First-principles data

PBEsol ΔSCF on r²SCAN+rVV10 geometries run on Ru(0001)-(2×2) with 0.25 ML of O in hcp sites, Ga atom (bonded to 3 C, and to O of the surface) of intact adsorbed GaEt3, coverage 0.99 per nm² (remark: not checked against measurements; at best metastable, as a reacted form is lower) finished: core-level Ga 2p3/2 binding-energy shift (relative to Ga bonded to 3 C in gaseous GaEt3, after adding the adsorbate-free surface's work function) = -1.54 eV
r²SCAN+rVV10 run on amorphous SiO₂ with 4.1×10¹⁴ OH/cm², reaction [C2H3O2]* + Ru(dmpd)2 → dmpd* + [C2H3O2]Ru(dmpd) (Ru(dmpd)2 = bis(2,4-dimethylpentadienyl)ruthenium) at a full inhibitor layer of acetic acid (bound by AcOH + OH* → C2H3O2* + H2O; 3.4 per nm²), less one molecule per cell,, 1.45 nm² cell (remark: not checked against measurements; a higher saddle may lie on the way; a lower path may exist; from a constrained structure, not a true saddle; one patch of a glass that a learned potential made; the slab has a lower form) finished: apparent barrier (transition state vs. separated reactants) = 3.29 eV, energy barrier with respect to the adsorbed state = 4.06 eV
rev-vdW-DF2 run on acac-release step SiH₃OC(CH₃)(CHC(CH₃)(O))* ⟶ acac* + SiH₃* at the Ni(111) surface, acac: acetylacetonate (remark: this method missed its lab check; the path may rise further; it probably has a faster way to split; only an estimate, as no saddle converged) finished: ETS − E(gas-phase reactant) = -0.62 eV
ωB97M-V//r²SCAN+rVV10 run on benzaldehyde adsorbed on β-Si3N4(0001) with 6.0 F and 6.0 NH per nm², coverage 0.67 per nm², intact (remark: not checked against measurements) finished: adsorbate binding energy Eb (more negative = stronger binding) = -0.63 eV
CCSD(T)//ωB97X-D3(BJ) run on electron-induced heterolytic cleavage of gas-phase B(SH) into the B cation and the SH anion (remark: not checked against measurements) finished: thermochemical onset at 0 K = 10.05 eV
PBEsol run on wz-GaN with a cation-site Dy concentration of 33.3%, stress-free, one quasi-random Ga32Dy16N48 cell, lowest unconstrained path found for polarization reversal in 48 formula units (remark: not checked against measurements) finished: barrier height for polarization switching = 54.5 meV per formula unit
HSE06 run on 3C-SiC (space group F4̄3m, no. 216), arsenic interstitial, with the pure elements as reservoirs (remark: a lower state may be missing; the guest may have taken a host atom's site; not checked against measurements) finished: E_form (EF at midgap) = 8.64 eV, thermodynamically stable charge state at EF = E_VBM + Eg/2 = 2 e, E_form at the VBM (q = +2) = 6.42 eV, E_form at the VBM (q = +1) = 7.59 eV
rev-vdW-DF2//r²SCAN+rVV10 run on clean TiN (100) facet, reaction Mo(PhEt)2 → C16H19Mo* + H* (by C-H scission, on the surface's metal atoms; Mo(PhEt)2 = bis(ethylbenzene)molybdenum), 1.16 nm² cell (remark: r2SCAN+rVV10 missed its lab check on barriers; crowded by its periodic images) finished: energy barrier with respect to the adsorbed state = 1.20 eV
ωB97M-V//ωB97X-D3(BJ) run on gas-phase bond fission of ZnI₂ yielding ZnI + I (remark: not checked against measurements) finished: bond dissociation energy (BDE) at 0 K = 3.13 eV
B2GP-PLYP-D3(BJ)//ωB97X-D3(BJ) run on reaction MoI(g) → Mo(g) + I(g) (remark: not checked against measurements; includes a large, rough spin-orbit shift) finished: bond dissociation energy (BDE) at 0 K = 2.74 eV
ωB97X-D3(BJ) run on gaseous RhI, name: rhodium monoiodide finished: Rh–I distance = 2.542 angstrom
HSE06 on r²SCAN geometries run on a-In–Ga–Zn–O with cation ratio In:Ga:Zn = 2:1:3, Zn atom (bonded to 4 O at 1.84 to 2.10 Å), defect-free, quenched sample 2 (remark: such values missed their lab check; a learned potential made the glass) finished: ⁶⁷Zn NMR quadrupolar coupling parameter C_Q = -33.8 MHz
ωB97X-D3(BJ) run on gas-phase transition state en route from MoO₂I₂ and H₂O to the addition product MoO(OH)₂I₂, singlet path finished: H-O distance (breaking bond) = 1.25 angstrom, H-O Mayer bond order (breaking bond) = 0.40, r_Mo–O (forming bond) = 2.10 angstrom, Mayer bond order of the forming Mo-O bond = 0.66, r_H–O (forming bond) = 1.18 angstrom, Mayer bond order of the forming H-O bond = 0.50
r²SCAN run on Ga1 N1 (space group P6₃mc, no. 186), wurtzite structure, in tension along [10-10], other stresses relaxed finished: stiffness of the softest long-wavelength acoustic mode at a tensile strain of 17.5% = 43.0 GPa
ωB97M-V//ωB97X-D3(BJ) run on gaseous Mo(O)H⁻, quintet, anion of: hydridooxomolybdenum (remark: the singlet is spin-contaminated, so the true gap may differ much; a ground state's spin is unsure) finished: singlet–quintet electronic energy gap, E(singlet) − E(quintet) = 0.37 eV
r²SCAN+rVV10 run on bare amorphous InGaZnO4, reaction Ta(NMe2)5 → Ta(NMe2)4* + NMe2* (dissociative adsorption), 1.16 nm² cell (remark: one patch of a glass that a learned potential made) finished: change in the pre-reaction adsorption energy on including ZPE = 0.01 eV
r²SCAN+rVV10 run on a free-standing (-101) film of 8 cation layers cut from monoclinic (P21/c) ZrO2, with 1 × (O added as a peroxide) on each face per 35 Å² cell (remark: not checked against measurements) finished: ⟨M–O⟩ bond length of 3-coordinated O at the higher-vacuum-level termination = 2.11 angstrom, Bader charge averaged over O atoms bound to 3 cations on the face of higher vacuum level = -1.31 e, mean bond length of peroxide O bound to 1 cation (at the face with the higher vacuum level) = 1.99 Å, mean Bader charge of peroxide O bound to 1 cation (at the face with the higher vacuum level) = -0.56 e, mean bond length of peroxide O bound to 2 cations (at the face with the higher vacuum level) = 2.24 Å, mean Bader charge of peroxide O bound to 2 cations (at the face with the higher vacuum level) = -0.70 e
G₀W₀@r²SCAN + r²SCAN+rVV10 relaxation energies run on hexagonal BN, phosphorus interstitial (remark: a lower state may be missing; an unsure finite-size correction; the host's gap may be too narrow; not converged with the cell's size; not checked against measurements) finished: E(+3/+2) - E_VBM = 0.66 eV
transition-state theory on r²SCAN+rVV10 run on bare (111) face of copper, reaction Ru(EtCp)2 → C14H17Ru* + H* (by C-H scission; Ru(EtCp)2 = bis(ethylcyclopentadienyl)ruthenium) at a full inhibitor layer of acetylacetone (enol) (bound by Hacac → C5H7O2* + ½ H2; 2.7 per nm²), 1.48 nm² cell, gas at 10 Pa (remark: not checked against measurements; an unconfirmed saddle; the inhibitors move aside, over an unknown barrier; with estimated vibrations) finished: Arrhenius parameter Ea for the rate constant from the adsorbed state at 250 °C = 1.49 eV, log10 of the attempt frequency for reaction from the adsorbed state in s⁻¹ at 250 °C = 13.9, log10(k/s⁻¹) from the adsorbed state at 250 °C = -0.5, log10 of the reverse rate constant in s⁻¹ at 250 °C = 7.0, decadic logarithm of the reaction probability per incident molecule at 250 °C = -12.9
HSE06 + transition-state theory with r²SCAN prefactors run on interstitial hydrogen in amorphous indium gallium zinc oxide (In:Ga:Zn = 3:2:1), mean over samples (remark: a learned potential made the glass; the activation energy is too high, to judge by measurements) finished: log10 of the defect diffusivity in cm²/s, charge +1, 100 °C = -17.4, log10 of the defect diffusivity in cm²/s, charge +1, 200 °C = -14.0, log10 of the defect diffusivity in cm²/s, charge +1, 300 °C = -11.8, log10 of the defect diffusivity in cm²/s, charge +1, 400 °C = -10.2
PBEsol ΔSCF on r²SCAN+rVV10 geometries run on AlN(0001) with NH₂ (θ = 3/4) and NH₃ (θ = 1/4) coadsorbed on separate top-layer Al atoms, C atom (in C4HF5; bonded to H and 2 C) of reacted hexafluorobutadiene (split into C4HF5 (with H from the slab, on N) and F (with no bond to the surface)), coverage 1.00 per nm² (remark: not checked against measurements; the slab has an unscreened polarization field; other products may be lower) finished: core-level C 1s binding-energy shift (relative to C bonded to 2 C and F in gaseous C4F6) = -5.26 eV
scalar-relativistic LDA run on an isolated pair of neutral Ga and Nb atoms, lowest electronic state found, classical scattering by the repulsive part of the potential, by centre-of-mass energy (remark: not checked against measurements) finished: momentum-transport cross section for collisions at 100 eV = 4.19 Å², momentum-transport cross section for collisions at 300 eV = 2.60 Å², momentum-transport cross section for collisions at 1000 eV = 1.42 Å², momentum-transport cross section for collisions at 3000 eV = 0.767 Å²
rev-vdW-DF2//r²SCAN+rVV10 run on AlMe3 adsorbed on amorphous Al2O3 with 7.2 OH per nm², coverage 0.90 per nm², intact (remark: not checked against measurements; one small patch, and a learned potential made the glass; counts from the monomer, though the vapour can be largely dimers; the surface is metastable, as it has a lower form; at best metastable, as a reacted form is lower in r2SCAN+rVV10; a bond of the surface opens) finished: adsorbate binding energy Eb (more negative = stronger binding) = -1.60 eV
CCSD(T)//ωB97X-D3(BJ) run on gas-phase ion-pair formation e⁻ + SnH3Ph → SnH2Ph⁺ + H⁻ + e⁻ (remark: not checked against measurements) finished: thermochemical onset at 0 K = 9.25 eV
harmonic transition-state theory on RPBE//rev-vdW-DF2 run on reaction Al(N(CH3)2)(EtCp)* → Al(N(CH3)2)* + (EtCp)* on Al-terminated RuAl(100) finished: 200 °C forward rate constant, log10(k/s⁻¹) = 5.6, 300 °C forward rate constant, log10(k/s⁻¹) = 6.8, 400 °C forward rate constant, log10(k/s⁻¹) = 7.7, log₁₀(k_−1/s⁻¹), reverse step, per site with θ = 1 for each reacting adsorbate, T = 300 °C = 6.2
optB88-vdW//rev-vdW-DF2 run on dissociation of SiCl₃OCH(CH₂N(CH₃)₂)(CH₃)* into SiCl₂OCH(CH₂N(CH₃)₂)(CH₃)* and Cl* on Ni/Si-terminated NiSi(111) (remark: the same calculation in rev-vdW-DF2 missed its lab check; it probably has a faster way to split) finished: transition-state energy relative to the adsorbed reactant = 1.01 eV, ETS − E(gas-phase reactant) = -0.61 eV
HSE06 on r²SCAN geometries run on amorphous In-Ga-O with In:Ga = 2:1, In atom (bonded to 5 O; 2.92 Å from the defect) at interstitial H (charge -1; as a hydroxyl; nearest metals Ga at 2.4 Å, In at 2.6 Å, In at 2.6 Å, Ga at 2.8 Å and In at 2.9 Å) (remark: such values missed their lab check, which had only other elements; a learned potential made the glass; metals trap two of the electrons, and in HSE06 such forms are almost never as stable as charge +1) finished: indium-115 quadrupolar coupling C_Q = 156 MHz
RPBE//rev-vdW-DF2 run on reaction Mo((CH3)3CN)2(N(CH3)2)2(g) + 2 SiH3CH3(g) → MoSi2(s) + 2 CH3C(CH2)CH3(g) + 2 CH3NCH2(g) + 2 HCN(g) + 7 H2(g) (remark: this method missed its lab check, putting depositions too far uphill) finished: electronic reaction energy ΔEr = 5.36 eV, free energy change of the reaction at 200 °C, 1 bar of each gas = -2.28 eV, free energy change of the reaction at 300 °C, 1 bar of each gas = -3.60 eV, free energy change of the reaction at 400 °C, 1 bar of each gas = -4.94 eV
transition-state theory on r²SCAN+rVV10 run on amorphous HfO2, reaction Hf-O + NH3 → Hf-NH2 + H-O of one molecule with one Hf-O bond, at one 3.55 Å bond picked for a low transition state, with the attacked Hf bonded to 6 O, and the leaving O to 3 Hf at angles of 85°, 95° and 126° to the bond (remark: not checked against measurements; a learned potential made the glass; other bonds change too; the search is unsure in glasses with a metal; the attacked bond doesn't fully break; no tunnelling or back reaction) finished: log10 of the first-order rate constant in s⁻¹ at 400 °C for a molecule adjacent to the bond = 11.1, log10 of the first-order rate constant in s⁻¹ at 900 °C for a molecule adjacent to the bond = 12.1
LAK on r²SCAN geometries run on a-In–Ga–Zn–O with cation ratio In:Ga:Zn = 3:1:1, O atom (bonded to 3 In and 1 Ga; 3.32 Å from the defect) at an O vacancy (charge +2; the missing O was bonded to 1 In and 2 Ga; nearest metals Ga at 2.0 Å, In at 2.1 Å, Ga at 2.3 Å, Zn at 2.7 Å and In at 3.4 Å) (remark: such values missed their lab check; a learned potential made the glass) finished: ¹⁷O quadrupole coupling constant (C_Q) = 3.83 MHz
PBEsol run on Ir, fluorine diffusing interstitially, path: the lowest for long-range travel (remark: this method missed its lab check) finished: energy barrier to migration with the cell volume changed hydrostatically by -1.5% = 1.274 eV, energy barrier to migration with the cell volume changed hydrostatically by +1.5% = 1.278 eV, lowest migration barrier over all orientations under -2% biaxial strain in the (111) plane = 1.138 eV, lowest migration barrier over all orientations under +2% biaxial strain in the (111) plane = 1.223 eV, minimum hopping barrier among orientations at ε = -1% under uniaxial stress σ ∥ [100] = 1.242 eV, minimum hopping barrier among orientations at ε = +1% under uniaxial stress σ ∥ [100] = 1.251 eV
PBE0-D3(BJ) run on gas-phase reaction [Hf(OEt)4]2 → 2 Hf(OEt)4 (remark: not checked against measurements) finished: ΔH_diss at 298 K = 151.7 kJ/mol, entropy change of the reaction at 298 K and 1 bar = 293 J/(mol K)